| formula | space group | system | theory | mean high-frequency relative permittivity | directionally averaged long-wavelength refractive index | optical birefringence (extraordinary minus ordinary) |
|---|---|---|---|---|---|---|
| rhombohedral magnesium germanium nitride | R-3m, no. 166 | (0001) in-plane biaxial strain of +2% | GGA-PBE | 6.426 | 2.535 | -0.243 |